DFT results

Task: estimate the r2SCAN+U+rVV10 result for C8H16CoO12 in P-1.
Answer: formation energy -0.88 eV/atom

Task: estimate the r2SCAN result for Pu3ThCe2P6 in C2/m, No. 12.
Answer: formation energy -1.66 eV/atom

Task: estimate the r2SCAN result for ordered Ta0.5Nb0.5Si2 in C2/m, No. 12.
Answer: formation energy -0.40 eV/atom

Task: estimate the r2SCAN+rVV10 result for Cs2La2HfSe6 in C2/m.
Answer: formation energy -1.92 eV/atom

Task: estimate the r2SCAN+rVV10 result for La3PS2 in P-3m1, No. 164.
Answer: formation energy -2.28 eV/atom

Task: estimate the r2SCAN result for ZnCa3N in Pm-3m, No. 221.
Answer: formation energy -0.61 eV/atom

Q: What does r2SCAN give for Ga2In3Au8 in C2/m, No. 12?
A: The formation energy is -0.15 eV/atom.

Task: estimate the r2SCAN result for KCuPu2S4 in Cmcm.
Answer: formation energy -1.76 eV/atom

Q: What does r2SCAN give for LiDyW2O8 in P2/c?
A: The formation energy is -2.76 eV/atom.

Task: estimate the r2SCAN result for VCs2OF5 in I4mm, No. 107.
Answer: formation energy -3.08 eV/atom

Task: estimate the r2SCAN result for Ni3Mg2Ge in P63/mmc, No. 194.
Answer: formation energy -0.35 eV/atom

Q: What does r2SCAN give for Ag2CO3 (silver carbonate) in C2/c, No. 15?
A: The formation energy is -0.80 eV/atom.
As measured, Ag2CO3 (P21/m) has a formation enthalpy of -120.9 kcal/mol (298 K).

Q: What does r2SCAN give for In7Co2Mg3 in C2/c, No. 15?
A: The formation energy is -0.05 eV/atom.

Task: estimate the r2SCAN+rVV10 result for Ra3TeSe2 in P-3m1, No. 164.
Answer: formation energy -2.16 eV/atom

Task: estimate the r2SCAN result for Ta5Mn4Ru in P4/mmm.
Answer: formation energy -0.19 eV/atom

Q: What does r2SCAN give for La2Zn2In in P4/mbm?
A: The formation energy is -0.48 eV/atom.

Q: What does r2SCAN give for AuPuAs2 in P4/nmm, No. 129?
A: The formation energy is -0.74 eV/atom.

Q: What does r2SCAN give for AgCo4Sc5 in P4/mmm, No. 123?
A: The formation energy is -0.31 eV/atom.

Task: estimate the r2SCAN+rVV10 result for InErBa2S5 in Cmc21, No. 36.
Answer: formation energy -2.05 eV/atom

Task: estimate the r2SCAN+rVV10 result for K2PbBi2 in C2/m.
Answer: formation energy -0.40 eV/atom

Q: What does r2SCAN give for Ti4SbAsN2 in P-6m2, No. 187?
A: The formation energy is -1.28 eV/atom.

Q: What does r2SCAN give for NaScB2O5 in P21/c?
A: The formation energy is -2.92 eV/atom.

Q: What does r2SCAN+U+rVV10 give for MoAg2TlCl8 in P-1, No. 2?
A: The formation energy is -0.92 eV/atom.

Q: What does r2SCAN give for CaScPdPt in F-43m?
A: The formation energy is -0.92 eV/atom.